Calculated properties

Crystal; Space group; Functional; Remark; Result
Li6CdPb; R-3m; r²SCAN+rVV10; -; "elongation of the Wulff shape 1; Wulff shape flatness 1.01; mean specific surface energy of the Wulff polyhedron 0.696 J m-2; formation energy of a 5 nm nanoparticle -0.175 eV/atom; sphericity (Wulff construction) 0.97"
orthorhombic zirconium cobalt germanide (Zr₃Co₄Ge₄); Immm; r2SCAN; -; "elongation of the Wulff shape 1; Wulff shape flatness 1.19; fraction of the Wulff shape covered by the predominant {hkl} family 48 %; mean specific surface energy of the Wulff polyhedron 1.752 J m-2; formation energy of a 5 nm nanoparticle -0.380 eV/atom; sphericity (Wulff construction) 0.94"
monoclinic neodymium niobium oxide (NdNbO₄); C2/c; r2SCAN; -; "elongation of the Wulff shape 1.1; Wulff shape flatness 1.367; fraction of the Wulff shape covered by the predominant {hkl} family 25 %; mean specific surface energy of the Wulff polyhedron 1.08 J m-2; formation energy of a 5 nm nanoparticle -3.284 eV/atom; sphericity (Wulff construction) 0.92"
Ti4GaC3; P63/mmc; r2SCAN; -; "elongation of the Wulff shape 1.15; Wulff shape flatness 1; fraction of the Wulff shape covered by the predominant {hkl} family 43 %; mean specific surface energy of the Wulff polyhedron 2.269 J m-2; formation energy of a 5 nm nanoparticle -0.717 eV/atom; sphericity (Wulff construction) 0.90"
trigonal barium magnesium oxide (BaMgO₂); P3₁21; r2SCAN; -; "elongation of the Wulff shape 1; Wulff shape flatness 1; fraction of the Wulff shape covered by the predominant {hkl} family 31 %; mean specific surface energy of the Wulff polyhedron 1.07 J m-2; formation energy of a 5 nm nanoparticle -2.671 eV/atom; sphericity (Wulff construction) 0.97"
monoclinic nickel silicide (Ni₇Si₃); C2/m; r2SCAN; -; "elongation of the Wulff shape 1.04; Wulff shape flatness 1.04; fraction of the Wulff shape covered by the predominant {hkl} family 36 %; mean specific surface energy of the Wulff polyhedron 1.984 J m-2; formation energy of a 5 nm nanoparticle -0.291 eV/atom; sphericity (Wulff construction) 0.93"
bilayer Ruddlesden–Popper Ni₂La₃O₇; Cmcm; r2SCAN; -; "elongation of the Wulff shape 1.04; Wulff shape flatness 1.19; fraction of the Wulff shape covered by the predominant {hkl} family 32 %; mean specific surface energy of the Wulff polyhedron 1.191 J m-2; formation energy of a 5 nm nanoparticle -2.658 eV/atom; sphericity (Wulff construction) 0.95"
monoclinic potassium yttrium copper selenide (K₂Y₄Cu₄Se₉); C2/m; r²SCAN+rVV10; -; "elongation of the Wulff shape 1.03; Wulff shape flatness 1.184; fraction of the Wulff shape covered by the predominant {hkl} family 47 %; mean specific surface energy of the Wulff polyhedron 0.57 J m-2; formation energy of a 5 nm nanoparticle -1.392 eV/atom; sphericity (Wulff construction) 0.87"
LiRhGe4; I4/mcm; r²SCAN+rVV10; -; "elongation of the Wulff shape 1; Wulff shape flatness 1.1; fraction of the Wulff shape covered by the predominant {hkl} family 33 %; mean specific surface energy of the Wulff polyhedron 0.99 J m-2; formation energy of a 5 nm nanoparticle -0.135 eV/atom; sphericity (Wulff construction) 0.95"
orthorhombic Sr-La-Ga compound SrLaGa₃; Cmcm; r²SCAN+rVV10; -; "elongation of the Wulff shape 1.01; Wulff shape flatness 2.18; fraction of the Wulff shape covered by the predominant {hkl} family 48 %; mean specific surface energy of the Wulff polyhedron 0.746 J m-2; formation energy of a 5 nm nanoparticle -0.503 eV/atom; sphericity (Wulff construction) 0.82"
tetragonal strontium gallium germanide (Sr₂Ga₇Ge); P-4m2; r²SCAN+rVV10; -; "elongation of the Wulff shape 1.17; Wulff shape flatness 1; mean specific surface energy of the Wulff polyhedron 0.85 J m-2; formation energy of a 5 nm nanoparticle -0.314 eV/atom; sphericity (Wulff construction) 0.94"
rhombohedral Sb₄Te₂S; R-3m; r²SCAN+D4; -; "elongation of the Wulff shape 1; Wulff shape flatness 2.86; fraction of the Wulff shape covered by the predominant {hkl} family 56 %; mean specific surface energy of the Wulff polyhedron 0.28 J m-2; formation energy of a 5 nm nanoparticle -0.037 eV/atom; sphericity (Wulff construction) 0.77"
rhombohedral Ti-Co-Ga compound Ti₃Co₄Ga; R-3m; r2SCAN; -; "elongation of the Wulff shape 1; Wulff shape flatness 1.02; mean specific surface energy of the Wulff polyhedron 2.464 J m-2; formation energy of a 5 nm nanoparticle -0.214 eV/atom; sphericity (Wulff construction) 0.95"
CaNiSiN; P4/nmm; r2SCAN; -; "elongation of the Wulff shape 1; Wulff shape flatness 1.308; fraction of the Wulff shape covered by the predominant {hkl} family 49 %; mean specific surface energy of the Wulff polyhedron 1.18 J m-2; formation energy of a 5 nm nanoparticle -0.871 eV/atom; sphericity (Wulff construction) 0.90"
orthorhombic praseodymium gallium aluminum germanide (Pr₂GaAl₂Ge); Pmm2; r²SCAN+rVV10; -; "elongation of the Wulff shape 1.04; Wulff shape flatness 1.015; mean specific surface energy of the Wulff polyhedron 1.24 J m-2; formation energy of a 5 nm nanoparticle -0.480 eV/atom; sphericity (Wulff construction) 0.93"
tetragonal zirconium nickel phosphide (Zr₄NiP); P4/mcc; r2SCAN; -; "elongation of the Wulff shape 1; Wulff shape flatness 1.044; fraction of the Wulff shape covered by the predominant {hkl} family 45 %; mean specific surface energy of the Wulff polyhedron 1.81 J m-2; formation energy of a 5 nm nanoparticle -0.439 eV/atom; sphericity (Wulff construction) 0.97"
Hf2CH2; P-3m1; r2SCAN; -; "elongation of the Wulff shape 1; Wulff shape flatness 1.61; fraction of the Wulff shape covered by the predominant {hkl} family 65 %; mean specific surface energy of the Wulff polyhedron 1.65 J m-2; formation energy of a 5 nm nanoparticle -0.738 eV/atom; sphericity (Wulff construction) 0.81"
YHf2N3; P-3m1; r2SCAN; -; "elongation of the Wulff shape 1; Wulff shape flatness 1.011; fraction of the Wulff shape covered by the predominant {hkl} family 94 %; mean specific surface energy of the Wulff polyhedron 1.56 J m-2; formation energy of a 5 nm nanoparticle -1.766 eV/atom; sphericity (Wulff construction) 0.82"
orthorhombic InLaO₃; -; r²SCAN+rVV10; -; "elongation of the Wulff shape 1.03; Wulff shape flatness 1.01; mean specific surface energy of the Wulff polyhedron 1.404 J m-2; formation energy of a 5 nm nanoparticle -2.706 eV/atom; sphericity (Wulff construction) 0.93"
monoclinic hafnium zirconium nitride (Hf₅ZrN₅); C2/m; r2SCAN; -; "elongation of the Wulff shape 1.01; Wulff shape flatness 1.018; fraction of the Wulff shape covered by the predominant {hkl} family 32 %; mean specific surface energy of the Wulff polyhedron 1.74 J m-2; formation energy of a 5 nm nanoparticle -1.546 eV/atom; sphericity (Wulff construction) 0.83"
quartz-type GaAsO₄; -; r2SCAN; -; "elongation of the Wulff shape 1.01; Wulff shape flatness 1; fraction of the Wulff shape covered by the predominant {hkl} family 83 %; mean specific surface energy of the Wulff polyhedron 0.78 J m-2; formation energy of a 5 nm nanoparticle -1.556 eV/atom; sphericity (Wulff construction) 0.86"
TmCoSi; P4/nmm; r2SCAN; -; "elongation of the Wulff shape 1; Wulff shape flatness 1.867; fraction of the Wulff shape covered by the predominant {hkl} family 42 %; mean specific surface energy of the Wulff polyhedron 1.35 J m-2; formation energy of a 5 nm nanoparticle -0.546 eV/atom; sphericity (Wulff construction) 0.87"
trigonal bismuth cobalt oxide (Bi₂CoO₆); P321; r2SCAN; -; "elongation of the Wulff shape 1; Wulff shape flatness 1.183; fraction of the Wulff shape covered by the predominant {hkl} family 42 %; mean specific surface energy of the Wulff polyhedron 0.76 J m-2; formation energy of a 5 nm nanoparticle -1.009 eV/atom; sphericity (Wulff construction) 0.95"
tetragonal Hf-Au compound HfAu; P4/nmm; r2SCAN; -; "elongation of the Wulff shape 1; Wulff shape flatness 1.09; fraction of the Wulff shape covered by the predominant {hkl} family 38.9 %; mean specific surface energy of the Wulff polyhedron 1.73 J m-2; formation energy of a 5 nm nanoparticle -0.315 eV/atom; sphericity (Wulff construction) 0.93"
orthorhombic chromium molybdenum oxide (CrMoO₄); Cmmm; r2SCAN; with most of the surface rearranged; "elongation of the Wulff shape 1.19; Wulff shape flatness 1.26; fraction of the Wulff shape covered by the predominant {hkl} family 33 %; sphericity (Wulff construction) 0.90"
Zr3Bi; I-4; r2SCAN; -; "elongation of the Wulff shape 1; Wulff shape flatness 1.02; fraction of the Wulff shape covered by the predominant {hkl} family 31 %; mean specific surface energy of the Wulff polyhedron 1.33 J m-2; formation energy of a 5 nm nanoparticle -0.073 eV/atom; sphericity (Wulff construction) 0.96"
tetragonal lutetium platinum boride (LuPt₃B); P4mm; r2SCAN; -; "elongation of the Wulff shape 1; Wulff shape flatness 1.17; mean specific surface energy of the Wulff polyhedron 1.58 J m-2; formation energy of a 5 nm nanoparticle -0.781 eV/atom; sphericity (Wulff construction) 0.93"
La4Si3; I-43d; r²SCAN+rVV10; -; "elongation of the Wulff shape 1; Wulff shape flatness 1; mean specific surface energy of the Wulff polyhedron 1.15 J m-2; formation energy of a 5 nm nanoparticle -0.512 eV/atom; sphericity (Wulff construction) 0.98; area fraction of {100} facets in the Wulff shape 20.9 %"
hexagonal gallium hafnium nitride (GaHf₃N₂); P6₃/mmc; r2SCAN; -; "elongation of the Wulff shape 1.34; Wulff shape flatness 1; fraction of the Wulff shape covered by the predominant {hkl} family 49 %; mean specific surface energy of the Wulff polyhedron 1.88 J m-2; formation energy of a 5 nm nanoparticle -1.214 eV/atom; sphericity (Wulff construction) 0.93"
full-Heusler GaNbNi₂; -; r²SCAN+rVV10; -; "elongation of the Wulff shape 1; Wulff shape flatness 1; fraction of the Wulff shape covered by the predominant {hkl} family 39 %; mean specific surface energy of the Wulff polyhedron 2.368 J m-2; formation energy of a 5 nm nanoparticle -0.132 eV/atom; sphericity (Wulff construction) 0.97"
Ca2HfO4; Pbam; r²SCAN+rVV10; -; "elongation of the Wulff shape 1.23; Wulff shape flatness 1.01; fraction of the Wulff shape covered by the predominant {hkl} family 30 %; mean specific surface energy of the Wulff polyhedron 1.413 J m-2; formation energy of a 5 nm nanoparticle -3.435 eV/atom; sphericity (Wulff construction) 0.92"
double perovskite OsYSr₂O₆; -; r2SCAN; -; "elongation of the Wulff shape 1.06; Wulff shape flatness 1.05; fraction of the Wulff shape covered by the predominant {hkl} family 31 %; mean specific surface energy of the Wulff polyhedron 1.358 J m-2; formation energy of a 5 nm nanoparticle -2.600 eV/atom; sphericity (Wulff construction) 0.92"